DFT results

DFT-r2SCAN gives an O atom (bonded to 2 Ga and 2 Zn; 3.76 Å from the defect) at interstitial H (charge +1; as a hydroxyl; nearest metals Zn at 2.5 Å, Ga at 2.5 Å, Ga at 2.6 Å, Zn at 2.6 Å and Ga at 2.7 Å) in amorphous In-Ga-Zn-O (In:Ga:Zn = 1:4:1) (remark: such values missed their lab check; a learned potential made the glass) a nuclear quadrupole coupling constant C_Q of ¹⁷O of -2.03 MHz and an EFG asymmetry parameter η of 0.43.
HSE06 on r2SCAN geometries predicts that an O atom (bonded to 2 In and 2 Zn; 3.91 Å from the defect) at interstitial H (charge -1; as H on metal; nearest metals In at 1.8 Å, Zn at 2.2 Å, Zn at 2.5 Å, In at 2.7 Å and In at 3.0 Å) in amorphous indium-zinc oxide (2:1 In:Zn) (remark: such values missed their lab check; a learned potential made the glass; usually not the lowest form at this charge; includes a lasting rearrangement of the glass; the sign means little, as η is near 1) has a nuclear quadrupole coupling constant C_Q of ¹⁷O of -1.17 MHz.